{"compound": "S₃Ta₂Te₅W₂", "space_group": "P3m1", "method": "MACE-MPA-0 (machine-learned potential)", "remark": "doubtful: it includes the strain energy of another functional's geometry", "energy of formation [eV/atom]": -0.4}
{"compound": "Ni2SbAs", "space_group": "P-6m2", "method": "r2SCAN", "remark": "doubtful: it includes the strain energy of another functional's geometry", "energy of formation [eV/atom]": -0.2}